Computed values

formula & space group & case & theory & remark & isotropic ¹¹⁵In hyperfine coupling a [MHz] & axial ¹¹⁵In hyperfine coupling b (A∥ = a + 2b) [MHz] \\
\hline
bixbyite In$_2$O$_3$ & Ia$\bar{3}$, no. 206 & substitutional zinc on the indium site (ZnIn), charge 0, spin 1/2, on the In site with 6 O at a mean 2.19 Å, about C2 symmetry, nucleus: In with 6 O at 2.17 to 2.22 Å, 2.22 Å from the atom with the most spin, mean of 2 alike & DD-PBE0 on HSE06 geometries & a lower, rearranged state exists; the isotropic part lacks core polarization & -66.7 & -0.82 \\
InGaZnO$_4$ & P2/m, no. 10 & antisite zinc on the gallium sublattice adjacent to antisite zinc on the gallium sublattice (ZnGa–ZnGa), Ga and Zn ordered in rows, charge 0, spin 1, about C2h symmetry, nucleus: In with 6 O at 2.16 to 2.21 Å, 3.27 Å from the atom with the most spin, mean of 2 alike & HSE06 & the isotropic part lacks core polarization & -8.07 & -0.05 \\
zinc-blende InP & - & phosphorus–indium divacancy (VP–VIn), charge +1, spin 1/2, about Cs symmetry, nucleus: In with 4 P at 2.52 to 2.62 Å, 6.36 Å from the atom with the most spin, mean of 2 alike & DD-PBE0 on HSE06 geometries & the isotropic part lacks core polarization & 35.0 & 4.85 \\